DFT results

Zr3N4 in Pnma, interstitial H, in the growth that favours it most; r²SCAN with HSE06 band edges; formation energy (EF = Eg/2) 0.70 eV
double perovskite Eu2HoTaO6, neutral point defect Vac_Ho, Ho-rich; r2SCAN; defect formation enthalpy ΔHf 3.6 eV
Ni2GaO4 (100) in Fd-3m, cubic, terminated by a half-occupied layer of Ga over Ni2O4; r2SCAN; work function φ 5.6 eV
K4B10O15(OH)4 in C2/c, monoclinic, point defect O_i, in the growth that favours it most; r²SCAN with HSE06 band edges; formation energy (EF = Eg/2) 1.49 eV